formula	symmetry	theory	remark	net moment [μB per atom]
InSb3Te6	R3m, #160	HSE06+D3	-	0.00
scandium manganese boride (ScMn2B4)	Immm, #71	r2SCAN	-	0.00
barium zinc nitride (Ba2ZnN2)	I4/mmm, #139	HSE06	-	0.00
ZnGaPS	R3m, #160	HSE06	-	0.00
Ti4Al2CN	P-3m1, #164	r2SCAN	-	0.00
Hf3CS3	R3m, #160	r2SCAN	-	0.00
LaTiN2	Pmmn	r2SCAN	-	0.00
silver magnesium gallium selenide (AgMgGaSe3)	Cm, #8	r2SCAN+rVV10	-	0.00
SbO(PO4)	C2/c, #15	r2SCAN+rVV10	-	0.00
barium samarium indium selenide (Ba2SmInSe5)	Cmc21, #36	r2SCAN+rVV10	4f moments left out	0.00
barium cadmium germanide (Ba2CdGe3)	C2/m, #12	r2SCAN	-	0.00
Bi2GeTe4	R-3m, #166	vdW-DF3-opt2	-	0.00
NiAs-type MgS	-	r2SCAN+rVV10	-	0.00
InB3O6	Ibam, #72	r2SCAN	-	0.00
Ba4In2Te2Se5	P4/mbm, #127	r2SCAN+rVV10	-	0.00
indium gallium aluminum oxide (InGa2AlO6)	Pna21, #33	HSEsol	-	0.00
Ca2Ge7O16	P-4b2	HSE06	-	0.00
Ti2NbSn	Fm-3m	r2SCAN	the magnetic order is undecided	0.00
indium gallium fluoride (InGaF6)	R-3, #148	r2SCAN+U	-	0.00
Ho2C2Te	C2/m, #12	r2SCAN	4f moments left out	0.00
hafnium iridium germanide (HfIrGe)	Pnma, #62	r2SCAN	-	0.00
chromium gallium nitride (Cr3GaN)	P-4m2, #115	r2SCAN	-	0.00
Fe4GeAs3	Pm	r2SCAN	-	0.00
Zn3(AsO4)2	P21/c	r2SCAN+rVV10	-	0.00
InSb2Se3	P-3m1, #164	HSE06	-	0.00
strontium platinum zinc germanide (SrPtZn3Ge)	P-6m2, #187	r2SCAN	-	0.00
nickel iridium fluoride (NiIrF6)	R-3, #148	r2SCAN	-	0.38
ZnGe(SO4)3	R3c	r2SCAN	-	0.00
Ca10AlTi8NbSi10O50	P-1	r2SCAN+rVV10	-	0.00
Ti3NbMn3 intermetallic	P-6m2, #187	r2SCAN	-	0.21
rubidium sodium tantalum oxide (RbNaTa2O6)	Amm2, #38	r2SCAN+rVV10	-	0.00
rubidium lithium zinc sulfide (RbLiZnS2)	I-4m2, #119	r2SCAN+rVV10	-	0.00